Calculated properties

According to HISS, C on O's site in MgO in Fm-3m (net spin 2 μB at charge 0 and 1 μB at charge -1) (remark: such values missed their lab check) has a relaxation energy (charge 0, from the geometry of charge -1) of 1.27 eV, a Huang Rhys factor (charge 0, from the geometry of charge -1) of 19, an effective phonon energy (charge 0, along the 0/-1 configuration coordinate) of 60 meV, a relaxation energy (charge -1, from the geometry of charge 0) of 1.29 eV, a Huang Rhys factor (charge -1, from the geometry of charge 0) of 19 and an effective phonon energy (charge -1, along the 0/-1 configuration coordinate) of 61 meV. According to HISS, a Sc<sub>Al</sub> center in rhombohedral LaAlO<sub>3</sub> (total spin moment of 1 μB in the +1 charge state and 0 μB in the 0 charge state) (remark: from an extrapolated curve; such values missed their lab check) has a relaxation energy (charge +1, from the geometry of charge 0) of 1.21 eV and a Huang Rhys factor (charge +1, from the geometry of charge 0) of 32. At the HISS level, P on Si's site next to a vacancy of N in β-Si3N4 in P63/m (on the N site with 3 Si neighbours at a mean 1.74 Å, net spin 0 μB at charge 0 and 1 μB at charge -1) (remark: one charge is never the lowest (negative U); such values missed their lab check) shows a relaxation energy (charge 0, from the geometry of charge -1) of 1.17 eV, a Huang Rhys factor (charge 0, from the geometry of charge -1) of 20, an effective phonon energy (charge 0, along the 0/-1 configuration coordinate) of 51 meV, a relaxation energy (charge -1, from the geometry of charge 0) of 1.06 eV, a Huang Rhys factor (charge -1, from the geometry of charge 0) of 19 and an effective phonon energy (charge -1, along the 0/-1 configuration coordinate) of 51 meV. According to HISS, a Cu<sub>Y</sub> center in bixbyite Y<sub>2</sub>O<sub>3</sub> (on Y bonded to 6 O at 2.28 Å on average, magnetization 1 μB per cell at charge -1 and 0 μB per cell at charge -2) (remark: it has rearranged away from the named sites; such values missed their lab check) has a relaxation energy (charge -1, from the geometry of charge -2) of 1.68 eV, a Huang Rhys factor (charge -1, from the geometry of charge -2) of 54, an effective phonon energy (charge -1, along the -1/-2 configuration coordinate) of 28 meV, a relaxation energy (charge -2, from the geometry of charge -1) of 1.70 eV, a Huang Rhys factor (charge -2, from the geometry of charge -1) of 63 and an effective phonon energy (charge -2, along the -1/-2 configuration coordinate) of 24 meV. At the HSE06 level, the C<sub>O</sub>–V<sub>O</sub> complex in monoclinic HfO<sub>2</sub> (O sites with 3 Hf ligands, mean bond length 2.08 Å, and 3 Hf ligands, mean bond length 2.08 Å, net spin moment 1 μB when the charge is +3 and 0 μB when it is +2, metastable geometry at charge +2) (remark: it has rearranged away from the named sites; one charge is never the lowest (negative U); such values missed their lab check) shows a relaxation energy (charge +3, from the geometry of charge +2) of 1.29 eV, a Huang Rhys factor (charge +3, from the geometry of charge +2) of 44, an effective phonon energy (charge +3, along the +3/+2 configuration coordinate) of 25 meV, a relaxation energy (charge +2, from the geometry of charge +3) of 1.09 eV, a Huang Rhys factor (charge +2, from the geometry of charge +3) of 37 and an effective phonon energy (charge +2, along the +3/+2 configuration coordinate) of 24 meV. According to HSE06, Tc on Ti's site in rutile TiO2 in P42/mnm (net spin 3 μB at charge 0 and 2 μB at charge -1) (remark: depends on the cell's size; from an extrapolated curve; such values missed their lab check) has a relaxation energy (charge -1, from the geometry of charge 0) of 0.82 eV and a Huang Rhys factor (charge -1, from the geometry of charge 0) of 20. At the HSE06 level, interstitial H in zinc-blende GaP in F-43m (net spin 0 μB at charge +1 and 1 μB at charge 0, in a metastable form at charge 0) (remark: one charge is never the lowest (negative U); such values missed their lab check) shows a relaxation energy (charge +1, from the geometry of charge 0) of 0.37 eV, a Huang Rhys factor (charge +1, from the geometry of charge 0) of 14, an effective phonon energy (charge +1, along the +1/0 configuration coordinate) of 25 meV, a relaxation energy (charge 0, from the geometry of charge +1) of 0.17 eV, a Huang Rhys factor (charge 0, from the geometry of charge +1) of 8.3 and an effective phonon energy (charge 0, along the +1/0 configuration coordinate) of 19 meV. According to DD-r2SCAN, C on O's site next to interstitial K in alpha-quartz SiO2 in P3221 (net spin 1 μB at charge +2 and 2 μB at charge +1, in a metastable form at charge +1) (remark: it has rearranged away from the named sites; such values missed their lab check) has a relaxation energy (charge +2, from the geometry of charge +1) of 2.39 eV and a relaxation energy (charge +1, from the geometry of charge +2) of 5.19 eV. At the HSE06 level, an Os<sub>Al</sub> center in wurtzite AlN in P6<sub>3</sub>mc (total spin moment of 2 μB in the -1 charge state and 3 μB in the -2 charge state) (remark: a lower electronic state was found; such values missed their lab check) shows a relaxation energy (charge -1, from the geometry of charge -2) of 1.01 eV and a relaxation energy (charge -2, from the geometry of charge -1) of 1.35 eV. According to HISS, Bi on Zn's site in wurtzite ZnO in P63mc (net spin 1 μB at charge +2 and 0 μB at charge +1) (remark: such values missed their lab check) has a relaxation energy (charge +2, from the geometry of charge +1) of 0.78 eV, a Huang Rhys factor (charge +2, from the geometry of charge +1) of 16, an effective phonon energy (charge +2, along the +2/+1 configuration coordinate) of 44 meV, a relaxation energy (charge +1, from the geometry of charge +2) of 0.85 eV, a Huang Rhys factor (charge +1, from the geometry of charge +2) of 17 and an effective phonon energy (charge +1, along the +2/+1 configuration coordinate) of 44 meV. At the DD-r2SCAN level, a Cr<sub>Si</sub> center in zinc-blende SiC (total spin moment of 1 μB in the +1 charge state and 2 μB in the 0 charge state) (remark: such values missed their lab check) shows a relaxation energy (charge +1, from the geometry of charge 0) of 0.33 eV, a Huang Rhys factor (charge +1, from the geometry of charge 0) of 3.8, an effective phonon energy (charge +1, along the +1/0 configuration coordinate) of 81 meV, a relaxation energy (charge 0, from the geometry of charge +1) of 0.35 eV, a Huang Rhys factor (charge 0, from the geometry of charge +1) of 3.9 and an effective phonon energy (charge 0, along the +1/0 configuration coordinate) of 82 meV. At the HISS level, the Al<sub>Ge</sub>–N<sub>Ge</sub> complex in diamond-cubic Ge in Fd-3m (total spin moment of 0 μB in the 0 charge state and 1 μB in the -1 charge state) (remark: one charge is never the lowest (negative U); from an extrapolated curve; such values missed their lab check) shows a relaxation energy (charge -1, from the geometry of charge 0) of 0.49 eV and a Huang Rhys factor (charge -1, from the geometry of charge 0) of 37. At the DD-r2SCAN level, an Au<sub>Hf</sub> center in HfZrO<sub>4</sub> in Pc (total spin moment of 1 μB in the -2 charge state and 0 μB in the -3 charge state) (remark: it has rearranged away from the named sites; such values missed their lab check) shows a relaxation energy (charge -2, from the geometry of charge -3) of 1.79 eV and a relaxation energy (charge -3, from the geometry of charge -2) of 1.45 eV. According to r2SCAN, the Zr<sub>Ga</sub>–V<sub>O</sub> complex in beta-Ga<sub>2</sub>O<sub>3</sub> (Ga site with 6 O neighbours at a mean 2.00 Å and O site with 3 Ga neighbours at a mean 1.87 Å, magnetic moment 0 μ_B at q = +1 and 1 μ_B at q = 0) (remark: the pair isn't bound at some charges; one charge would lose its carrier to a band; such values missed their lab check) has a relaxation energy (charge +1, from the geometry of charge 0) of 1.14 eV, a Huang Rhys factor (charge +1, from the geometry of charge 0) of 47, an effective phonon energy (charge +1, along the +1/0 configuration coordinate) of 19 meV and an effective phonon energy (charge 0, along the +1/0 configuration coordinate) of 25 meV. At the DD-r2SCAN level, a N<sub>O</sub> center in monoclinic ZrO<sub>2</sub> (on O bonded to 3 Zr at 2.09 Å on average, magnetization 0 μB per cell at charge +1 and 1 μB per cell at charge 0) (remark: one charge is never the lowest (negative U); a lower electronic state was found; from an extrapolated curve; such values missed their lab check) shows a relaxation energy (charge 0, from the geometry of charge +1) of 4.09 eV. According to r2SCAN, a Co<sub>La</sub> center in A-La<sub>2</sub>O<sub>3</sub> (total magnetization (μB): 3 for q = -1, 2 for q = -2, metastable minimum for q = -2) (remark: it has rearranged away from the named sites; from an extrapolated curve; such values missed their lab check) has a relaxation energy (charge -2, from the geometry of charge -1) of 1.38 eV.